First-principles data

Q: What does HSE06 with spin-orbit coupling where it matters, at 300 K give for H2Ra (Fm-3m)?
A: The hole density-of-states effective mass (HSE06) is 0.54 m_e.